When triclinic C<sub>22</sub>H<sub>26</sub>CdN<sub>8</sub>O<sub>6</sub> in P-1, triclinic is calculated with r²SCAN+rVV10, the elastic stiffness C11 is 30.8 GPa, the elastic stiffness C12 is 13.2 GPa, the elastic stiffness C13 is 9.0 GPa, the elastic stiffness C22 is 25.1 GPa, the elastic stiffness C23 is 14.4 GPa and the elastic stiffness C33 is 31.5 GPa. When monoclinic AgSiF5 in C2/c, no. 15 is calculated with DFT-r2SCAN, the elastic stiffness C11 is 82.2 GPa, the elastic stiffness C12 is 23.7 GPa, the elastic stiffness C13 is 60.2 GPa, the elastic stiffness C22 is 39.6 GPa, the elastic stiffness C23 is 29.0 GPa and the elastic stiffness C33 is 90.1 GPa. When orthorhombic TbCr<sub>6</sub>Ge<sub>6</sub> in Amm2, orthorhombic is calculated with DFT-r2SCAN, the elastic stiffness C11 is 262 GPa, the elastic stiffness C12 is 47.1 GPa, the elastic stiffness C13 is 52.9 GPa, the elastic stiffness C22 is 150 GPa, the elastic stiffness C23 is 12.0 GPa and the elastic stiffness C33 is 153 GPa. We ran DFT-r2SCAN on triclinic SbP<sub>4</sub>O<sub>12</sub> in P-1, triclinic and found that its elastic stiffness C24 is -9.4 GPa, its elastic stiffness C25 is -3.2 GPa, its elastic stiffness C26 is 2.0 GPa, its elastic stiffness C34 is -18.0 GPa, its elastic stiffness C35 is -3.6 GPa and its elastic stiffness C36 is 12.7 GPa.